Simulation summary

Q: What does r²SCAN ΔSCF give for an O atom (neighbours Zn at 2.06 Å (which has 4 O), In at 2.11 Å (5 O), In at 2.15 Å (5 O), In at 2.24 Å (6 O); 2.32 Å from the defect) at an O vacancy (charge +2; the missing O was bonded to 2 In, 1 Ga and 1 Zn; nearest metals In at 2.3 Å, In at 2.3 Å, Zn at 2.5 Å, Ga at 2.9 Å and Ga at 3.2 Å) in non-crystalline InGaZnO4 (remark: not checked against measurements; a learned potential made the glass; without the cell's charged background, about 0.2 eV higher per unit of positive charge)?
A: The O 1s binding energy relative to the average for oxygen in the defect-free film is 0.81 eV.